We ran rev-vdW-DF2 on Ir(acac)(CO) adsorbed on Ir(111) (acac: acetylacetonate) and found that its d_min(Ir_ads-Ir_surf) is 2.52 Å, its smallest bond length between C of the adsorbate and Ir of the surface is 2.00 Å, its d_max(C-C) within the adsorbate is 1.50 Å, its maximum Ir-O bond length within the adsorbate is 2.08 Å, its maximum C-O bond length within the adsorbate is 1.31 Å and its d(Ir–C) in the adsorbate is 2.01 Å.